DFT results

formula	symmetry	case	method	remark	result
monoclinic ZrO2	-	Nb_{Zr} defect, at the allowed chemical potentials that minimize its formation energy	r²SCAN with HSE06 band edges	-	defect formation energy at mid-gap -0.87 eV
Pt4MnLa2Sb3	P-4m2	-	DFT-r2SCAN	-	η of the EFG at La 0.07
GaAuNb2	P4/mmm	Mössbauer signal from 197Au nuclei	DFT-r2SCAN	-	ΔEQ(Au) -2.74 mm/s; Vzz at the Au nucleus -25.8 ×10²¹ V/m²; η of the EFG at Au 0.00
Zn7Mg12Sr2	P-6	neutral Va_{Sr} defect, lattice site 1a (0 0 0), μ_Sr at the Sr-rich limit	DFT-r2SCAN	ends as another defect, in which one Mg atom has moved into the empty site	formation energy 2.0 eV
InAuBa3	Fmmm	-	DFT-r2SCAN	-	Vzz at the Au nucleus -4.07 ×10²¹ V/m²; η of the EFG at Au 1; Au quadrupolar coupling magnitude 53.8 MHz; highest-frequency Au NQR line 31.0 MHz
BN (0001) [P63/mmc] on a PbCl2 (001) [Pnma] substrate	-	-	r²SCAN+rVV10 with HSE06 band edges	-	conduction band step from PbCl2 to BN 1.55 eV
ZnInGaO4	R3m	Cr on Zn's site	DD-RSH-CAM	-	zero-phonon energy for hole capture at a centre of charge +1 2.30 eV
Au2Pd3Hf	Cmmm	Mössbauer signal from 197Au nuclei	DFT-r2SCAN	-	ΔEQ(Au) -1.15 mm/s; Vzz at the Au nucleus -10.9 ×10²¹ V/m²; η of the EFG at Au 0.04
4H-SnS2	P63mc	holes in the valence band	HSE06 with spin–orbit coupling	-	Seebeck coefficient S at T = 300 K and doping concentration 1e+18 cm⁻³ 728 uV/K; Seebeck coefficient S at T = 300 K and doping concentration 1e+19 cm⁻³ 529 uV/K; Seebeck coefficient S at T = 300 K and doping concentration 1e+20 cm⁻³ 332 uV/K; Seebeck coefficient S at T = 300 K and doping concentration 1e+21 cm⁻³ 149 uV/K
BiAuAs	P3m1	Mössbauer signal from 197Au nuclei	DFT-r2SCAN	-	ΔEQ(Au) 0.87 mm/s; Vzz at the Au nucleus 8.24 ×10²¹ V/m²; η of the EFG at Au 0.00
Te2SeO7	Pmn21	Cu_{i} defect	r²SCAN+rVV10 with HSE06 band edges	further charges may be stable	number of unpaired electrons in the +3 charge state 0.00
Eu2MgB2O6	C2/m	-	r²SCAN with spin–orbit coupling	-	magnetic anisotropy energy density 2.53 MJ/m³; E_MAE 0.98 meV per magnetic atom; anisotropy field 4.8 T; κ (magnetic hardness) 1.35; theoretical limit of the magnetic energy product (BH)_max 346 kJ/m³